Calculated properties

With LDA, we obtain for polar orthorhombic (Pca21) Hf0.5Zr0.5O2 with Ga on 3.12% of the cation sites and P on 3.12% of the cation sites (stress-free, one quasi-random Hf15Zr15GaPO64 cell, uniform polarization reversal with oxygen crossing the cation planes, through Pbcm) (remark: the same calculation in r2SCAN+rVV10 missed its lab check; real films switch at far lower fields) a forward intrinsic coercive field (maximum-slope estimate from the switching path) of 31.4 MV/cm and an E_c,int from the path's maximum slope, backward direction of 32.3 MV/cm.
Calculations on Ba,Ta-codoped polar orthorhombic ZrO₂ (Pca2₁) with 6.25% Ba and 12.5% Ta on the cation sites (zero stress, single Zr₂₆Ta₄Ba₂O₆₄ SQS cell, homogeneous polarization switching with polar and spacer layers interchanged) with GGA-PBEsol (remark: the same calculation in r2SCAN+rVV10 missed its lab check; real films switch at far lower fields) yield a forward intrinsic coercive field (maximum-slope estimate from the switching path) of 9.7 MV/cm and an E_c,int from the path's maximum slope, backward direction of 8.8 MV/cm.
With GGA-PBEsol, we obtain for Sr,Nb-codoped polar orthorhombic ZrO₂ (Pca2₁) with 6.25% Sr and 12.5% Nb on the cation sites (σ = 0, Zr₂₆Nb₄Sr₂O₆₄ SQS (one configuration), homogeneous P reversal through Pbcm, O anions traversing the metal planes) (remark: the same calculation in r2SCAN+rVV10 missed its lab check; real films switch at far lower fields) a forward intrinsic coercive field (maximum-slope estimate from the switching path) of 13.1 MV/cm and an E_c,int from the path's maximum slope, backward direction of 15.6 MV/cm.
Calculations on polar o-ZrO₂ with 3.12% of the cations replaced by Be and 1.56% of the O sites left vacant as compensation ((001) layer under equibiaxial strain of 0%, one Zr₃₁BeO₆₃ special quasi-random cell, domain-wall-free switching through Pbcm with oxygen displaced across the cation layers) with GGA-PBEsol (remark: the same calculation in r2SCAN+rVV10 missed its lab check; real films switch at far lower fields) yield a forward intrinsic coercive field (maximum-slope estimate from the switching path) of 22.7 MV/cm and an E_c,int from the path's maximum slope, backward direction of 13.5 MV/cm.